Calculated properties

crystal; case; method; remark; spin density integrated over the atom's Voronoi cell [electrons]; p contribution to the site's PAW-sphere spin magnetisation [electrons]
tetragonal strontium titanate; Al–F defect pair (Al_Ti–F_O), charge +1, spin 1/2, on the O site with 4 Sr and 2 Ti at a mean 2.49 Å, about C1 symmetry, nucleus: F with 1 Al at 2.00 Å, 1 Ti at 2.20 Å and 2 Sr at 2.64 to 2.72 Å, part of the defect, 2.64 Å from the atom with the most spin; HSE06; some of the distortion may be the host's own; -0.003; -0.001